Simulation summary

With DFT-r2SCAN, we obtain for substitutionally Sb-doped MgZnO2 (Pmc21, 6.25% of Zn sites, 1.3×10²¹ cm⁻³) (ordered alloy, periodic array of neutral dopants, at the undoped r2SCAN lattice, site symmetry m) (remark: not checked against measurements; another form is close in energy, and other methods may prefer it) a change from spin-orbit coupling in the Fermi level's depth in the band (undoped host with as many electrons in rigid bands) of 0.000 eV.